Crystal	Space group	Case	Method	Result
potassium yttrium cadmium selenide KYCdSe₃	Cmcm	(010) slab	HSE06, as a correction to r2SCAN+rVV10	HSE06 ionization potential 3.90 eV; electron affinity χ of the lowest-energy surface calculated with HSE06 0.90 eV
CaZrGeO₅	P1̄	-	r2SCAN+rVV10	total magnetic moment per atom 0.00 Bohr magnetons per atom
HgInAsSe	R3m	-	r2SCAN+rVV10	bulk modulus B 56 GPa
gadolinium yttrium oxide GdYO₂	P6₃/mmc	neutral oxygen vacancy (VO), O-rich conditions	DFT-r2SCAN	E_form 6.86 eV